Task: estimate the r2SCAN+rVV10 result for a restructured bare (001) surface of monoclinic HfO₂ following uptake of 0.9 HBr per nm² (in-plane supercell area: 1.05 nm2).
Answer: mean Bader charge before the modification (surface Hf bonded to 1 Br of the added atoms) 2.66 e, mean Bader charge after the modification (surface Hf bonded to 1 Br of the added atoms) 2.66 e, mean length of the intact back bonds to O before the modification (surface Hf bonded to 1 Br of the added atoms) 2.083 Å and mean length of the intact back bonds to O after the modification (surface Hf bonded to 1 Br of the added atoms) 2.123 Å